First-principles data

Sc3Hf2TaIr6 in Cmmm, #65
functional: MACE-MPA-0 (machine-learned potential)
formation energy per atom: -0.89 eV/atom

La2NiCdO6 in R-3, #148
functional: GGA-PBEsol
formation energy per atom: -2.24 eV/atom